Simulation summary

| Formula | Space group | System | Theory | Remark | Result |
|---|---|---|---|---|---|
| clean Cu(111) | - | surface Cu atom (bonded to 9 Cu, and to F of the adsorbate; level with the adsorbate-free surface's top heavy atom; one of 7 alike) beside reacted BrF3 (split into Br (on Cu) and 3 × F (on Cu)), coverage 1.14 per nm² | PBEsol ΔSCF on r²SCAN+rVV10 geometries | its lab check passed, but had no case like this; other products may be lower | core-level Cu 2p3/2 binding energy (from the Fermi level, calibrated to one measured line) 932.38 eV; core-level Cu 2p3/2 binding-energy shift (relative to the substrate's own line) -0.43 eV |
| alpha-quartz silica | - | Ge_Si, charge -1, spin 1/2, about C1 symmetry, nucleus: Ge with 4 O at 1.80 to 1.92 Å, part of the defect and with the most spin | DD-PBE0 on HSE06 geometries | a lower, rearranged state exists; the isotropic part lacks core polarization | isotropic ⁷³Ge hyperfine coupling a -781 MHz; axial ⁷³Ge hyperfine coupling b (A∥ = a + 2b) -13.6 MHz |
| O_i in a-In-Zn-O (In:Zn = 2:1) | - | at a site where it rests at charge 0 as a peroxide ion, with O bonded to In at 2.21 Å, In at 2.27 Å, In at 2.27 Å, and O bonded to In at 2.09 Å, In at 2.36 Å, In at 2.64 Å | DD-PBE0 | a learned potential made the glass; not checked against measurements, and a related check on crystals missed; one site in one model | transition level below conduction band (0/-2) 1.02 eV; transition level above valence band (0/-2) 1.60 eV |
| gas-phase DEA channel W(CO)₃(PH₃) + e⁻ → W(CO)₂(PH₃)⁻ + CO | - | - | PBE0-D3(BJ)//ωB97X-D3(BJ) | not checked against measurements | thermochemical threshold energy at 0 K 1.04 eV |
| O dangling bond (backed by one Si) with Cl in place of the O near the interface of SiO2 on Si(001) (model 3) | - | 5.4 Å into the amorphous SiO2 from interface 1 | HISS | one site in one model; not checked against measurements | passivation reaction energy (negative if exothermic) exchanging atoms with Cl2 molecules and O2 molecules (Fermi level at mid-gap of Si) -0.55 eV |
| the gas-phase dissociation GaH2Cl → GaHCl + H | - | - | CCSD(T)//ωB97X-D3(BJ) | not checked against measurements | bond dissociation energy at 0 K 3.35 eV |
| IGZO | P2/m | V_Ga, Ga and Zn ordered in rows, charge 0, spin 1/2, about C1 symmetry, nucleus: In with 6 O at 2.12 to 2.34 Å, 2.34 Å from the atom with the most spin | PBEsol on HSE06 geometries | the state is in doubt; the isotropic part lacks core polarization | isotropic ¹¹⁵In hyperfine coupling a -15.3 MHz; axial ¹¹⁵In hyperfine coupling b (A∥ = a + 2b) 9.74 MHz |
| wurtzite ZnO(0001) film sandwiched between two Al(111) electrodes under short-circuit boundary conditions | - | 8 cation planes thick, fcc Al strained to fit the film, single domain | r²SCAN+rVV10 | not checked against measurements | lower principal strain of the electrode to fit the film (positive if tensile) -0.8 %; higher principal strain of the electrode to fit the film (positive if tensile) -0.8 % |
| Si(001)/Si₂N₂O interface | - | Si dangling bond (backed by three Si, a centre of the Pb family) with added H near the interface, 0.9 Å into the Si from interface 1 | DFT-r2SCAN | one site in one model; a lower structure may be missing; the same calculation in HSE06 missed its lab check | binding energy (positive if bound) relative to interstitial H 8.4 Å into the Si (Fermi level at the VBM of Si) 1.93 eV; binding energy (positive if bound) relative to interstitial H 8.4 Å into the Si (Fermi level at mid-gap of Si) 2.31 eV; binding energy (positive if bound) relative to interstitial H 8.4 Å into the Si (Fermi level at the CBM of Si) 2.37 eV |
| BN | F-43m | interstitial As, charge -1, no free-carrier scattering, 1e20 defects/cm³ | PBEsol (partly with r²SCAN force constants) + T-matrix and Boltzmann transport | the same calculation in r2SCAN missed its lab check on dopants that give free carriers; the defect's scattering is probably a little low; from a small supercell, whose images affect the defect strongly | reduction of the lattice thermal conductivity at 300 K 71 %; added thermal resistivity at 300 K 2.8 m K/kW |
| HfO2 | Pca21 | C on O's site next to Si on Hf's site, in its lowest form at each charge | DD-r²SCAN | not checked against measurements | lowest principal value of the elastic dipole (positive if it expands the crystal) (charge +2, Fermi level at the valence band top) -15.6 eV; middle principal value of the elastic dipole (positive if it expands the crystal) (charge +2, Fermi level at the valence band top) -5.6 eV; highest principal value of the elastic dipole (positive if it expands the crystal) (charge +2, Fermi level at the valence band top) 17.4 eV |
| HCOOH* → CHOH* + O* on Ru(10-11) | - | - | optB88-vdW//rev-vdW-DF2 | not checked against measurements | reaction energy (each species adsorbed separately) -0.67 eV |
| product complex of the gas-phase ligand exchange Ir(EtCp)(cod) + Al(CH3)3 → Ir(CH3)(cod) + Al(EtCp)(CH3)2 | - | singlet; cod: 1,5-cyclooctadiene | PBE0-D3(BJ)//ωB97X-D3(BJ) | not checked against measurements | enthalpy at 298 K relative to the separated reactants 7.3 kJ/mol |
| non-crystalline In–Ga–Zn oxide with [In]:[Ga]:[Zn] = 4:2:3 | - | O atom (bonded to 1 In, 2 Ga and 1 Zn at 1.90 to 2.28 Å), defect-free, quenched sample 1 | DFT-r2SCAN | such values missed their lab check; a learned potential made the glass | quadrupole coupling C_Q of ¹⁷O 1.92 MHz; field-gradient asymmetry η 0.84 |
| dissociative attachment (e + Ga(O₂CH) → O₂CH⁻ + Ga, gas phase) | - | - | CCSD(T)//ωB97X-D3(BJ) | not checked against measurements | thermochemical threshold energy at 0 K 1.32 eV |
| gas-phase dissociative electron attachment e⁻ + SiMe2(NH2)2 → SiMe2(NH2) + NH2⁻ | - | - | r²SCAN-D4//ωB97X-D3(BJ) | not checked against measurements | thermochemical threshold energy at 0 K 3.84 eV |